Calculated properties

[CCSD(T)//ωB97X-D3(BJ)] gas-phase dissociative ionization e⁻ + HMe-amd → CH3NC(CH3)NH + CH3⁺ + 2 e⁻, parent molecule: N,N'-dimethylacetamidine: thermodynamic energy threshold E_thr at 0 K = 13.14 eV
[CCSD(T)//ωB97X-D3(BJ)] gas-phase dissociative ionization e⁻ + InCl(NEtMe) → In(NEtMe)⁺ + Cl + 2 e⁻ (remark: not checked against measurements): thermodynamic energy threshold E_thr at 0 K = 9.23 eV